Q: What does r2SCAN give for CsNiH2 [Cmcm]?
A: The volume is 19.3 Å³/atom.